Simulation summary

* Sc<sub>3</sub>Ru<sub>2</sub>NiSn<sub>3</sub>, (10-10)-oriented slab, slab thickness of about 13 Å, indexed in the ordered cell, Sc atoms nearest the surface replaced with Hf: HSE06 electron work function 4.23 eV
* trigonal potassium chromium disulfide (#164), (11-20) facet, slab thickness = 7.2 Å: TPSS E<sub>vac</sub> − E<sub>VBM</sub> 3.28 eV
* monoclinic ordered Ge<sub>0.875</sub>Si<sub>0.125</sub> (#6), point defect Ge<sub>i</sub><sup>×</sup>, supercell size: 64 atoms: HSE06 (remark: doubtful: the moment doesn't fit the electron count, so bands are partly filled on this k-mesh) calculated largest energy gap near the Fermi level 0.316 eV, calculated E<sub>LUMO</sub> − E<sub>HOMO</sub> 0.000 eV, cell spin magnetic moment 0.752 μB, largest atomic spin magnetic moment 0.151 μB
* tetragonal palladium sulfide, point defect Sc<sub>Pd</sub> (site 3 of 3), site fraction 1/16: r²SCAN+rVV10 calculated largest energy gap near the Fermi level 0.251 eV, calculated E<sub>LUMO</sub> − E<sub>HOMO</sub> 0.000 eV; vs experiment: undoped PdS (P42/m): band gap 1.6 eV
* Pt2Al3 (P-3m1), Li substituting for Pt, 1 in 12: HISS+SOC N(E) within ~0.4 eV of E<sub>F</sub> 0.162 states/eV per atom
* orthorhombic CaCuO<sub>2</sub> (#63): r²SCAN+D3(BJ)-ATM (remark: doubtful: the k-points may have missed a band edge, or a crossing of bands) N(E) within ~0.4 eV of E<sub>F</sub> 0.173 states/eV per atom
* orthorhombic Mg<sub>5</sub>Zn<sub>2</sub>In (#69), point defect Sn<sub>In</sub>, site fraction 1/4: r2SCAN substitution energy E<sub>sub</sub> -0.05 eV
* monoclinic Ta<sub>2</sub>NbIn<sub>2</sub>S<sub>6</sub> (#5): PBEsol unit-cell parameter a 9.948 angstrom, lattice constant b 5.743 angstrom, cell length c 8.534 angstrom
* Ge4Si11C (Cm), neutral C-on-Si antisite (site 11 of 11), 32-atom cell, from the pure elements: HSE06 (remark: doubtful: it includes the strain energy of another functional's geometry) ΔE<sub>f</sub> 1.33 eV
* BeZnS2 (I-42d): PBEsol ΔE<sub>f</sub> -0.96 eV/atom
* orthorhombic Ta<sub>5</sub>Pd (#65), (100) facet, slab thickness = 4.6 Å: r2SCAN electron work function 4.50 eV
* monoclinic FeCoNi<sub>10</sub> (#12): r2SCAN (remark: doubtful: two programs disagree under PBEsol) N(E) within ~0.4 eV of E<sub>F</sub> 0.953 states/eV per atom, DOS spin polarization near E<sub>F</sub> -71.34 %, largest atomic spin magnetic moment 3.123 μB, ΔE<sub>mix</sub> vs. Cmmm CoNi<sub>5</sub> and Cmmm FeNi<sub>5</sub> 0.435 meV atom⁻¹
* Ta2Nb2Mn (I4/mmm), (110) surface, 8.9 Å film: r²SCAN+rVV10 electron work function 4.64 eV
* tetragonal MnFeAl<sub>4</sub> (#123): WC N(E) within ~0.2 eV of E<sub>F</sub> 0.369 states/eV per atom, DOS spin polarization near E<sub>F</sub> -73.91 %, largest atomic spin magnetic moment 1.034 μB
* rhombohedral Ta<sub>2</sub>NbIn<sub>2</sub>Se<sub>6</sub> (#155), (10-11) facet, slab thickness = 10.1 Å: PBEsol N(E) within ~0.2 eV of E<sub>F</sub> 0.400 states/eV per atom
* MgB2S4 (I4/m), (101) surface, 12.3 Å film: r²SCAN+D3(BJ)-ATM surface formation energy 0.40 J m-2
* tetragonal PbSnSe<sub>2</sub> (#129), (100) facet, slab thickness = 6.5 Å: rev-vdW-DF2 (remark: doubtful: it includes the strain energy of another functional's geometry) surface formation energy 0.54 J m-2
* rutile MgF2 (P42/mnm), (110) surface, 9.8 Å film: AM05 electron affinity 2.68 eV
* rhombohedral Sc<sub>2</sub>Co<sub>3</sub>Pt (#166), point defect Zn<sub>Co</sub>, 16.7% Zn-doped: PBEsol N(E) within ~0.4 eV of E<sub>F</sub> 0.973 states/eV per atom, DOS spin polarization near E<sub>F</sub> -33.04 %, cell spin magnetic moment 3.861 μB, largest atomic spin magnetic moment 1.058 μB
* HfZr3C2N2 (Pmm2): r2SCAN N(E) within ~0.4 eV of E<sub>F</sub> 0.225 states/eV per atom
* trigonal HfZrAsP (#164): r2SCAN ΔE<sub>f</sub> -1.43 eV/atom
* trigonal Ba<sub>2</sub>Sr<sub>7</sub> (#164), (10-11) facet, slab thickness = 10.5 Å: WC electron work function 0.89 eV
* tetragonal BaPtAl<sub>6</sub> (#123): r2SCAN calculated band-gap energy 0.00 eV
* YMn4Si2 (110) surface (Cmmm), 14.7 Å thick layer: HSE06 N(E) within ~0.2 eV of E<sub>F</sub> 0.441 states/eV per atom
* orthorhombic Ti<sub>2</sub>VGe<sub>6</sub> (#21), point defect Vac<sub>Ge</sub><sup>×</sup> (next to 5 Ge, 4 Ti and 1 V), vs. pure elements, 36 atoms/cell: HSE06 (remark: doubtful: it includes the strain energy of another functional's geometry) ΔE<sub>f</sub> 2.03 eV
* monoclinic RbAgO<sub>2</sub> (#15), (100) facet, slab thickness = 9.8 Å: HISS E<sub>vac</sub> − E<sub>VBM</sub> 7.05 eV
* trigonal Li<sub>2</sub>PdBr<sub>6</sub> (#162), 2D sheet, 1-layer-thick film: LDA E<sub>vac</sub> − E<sub>VBM</sub> 7.13 eV
* tetragonal Fe<sub>4</sub>Ge (#87): PBEsol+DMFT calculated band-gap energy 0.00 eV
* Cu2ZnGeSe4 (Fmm2): PBEsol unit-cell parameter a 7.868 angstrom, lattice constant b 7.874 angstrom, cell length c 11.09 angstrom, density ρ 5.617 g cm⁻³, average nearest-neighbor distance ⟨d<sub>NN</sub>⟩ 2.389 angstrom, average bond length from Ge to its 4 closest atoms 2.422 angstrom; vs experiment: Cu2ZnGeSe4 (tetragonal): density 5.48 g/cm³
* RhPt2Ni5 (I4/mmm): MACE-MPA-0 (machine-learned potential) K<sub>0</sub> 220 GPa
* rhombohedral Sr<sub>3</sub>Zn<sub>3</sub>Si<sub>2</sub>Ge (#155): PBEsol N(E) within ~0.4 eV of E<sub>F</sub> 0.371 states/eV per atom, G<sub>Hill</sub> 38.86 GPa, Hill-averaged Young's modulus 94.05 GPa, highest phonon frequency at q = 0 for the cell used in the calculation 316.6 cm⁻¹, ΔE<sub>mix</sub> vs. P-6m2 SrZnSi and P-6m2 SrZnGe -0.184 meV atom⁻¹, Poisson's ratio (Hill) 0.210
* Nb2MnSi2 (P4/mbm): HSE06 (remark: not the ground state) magnetization M 0.64 μB/atom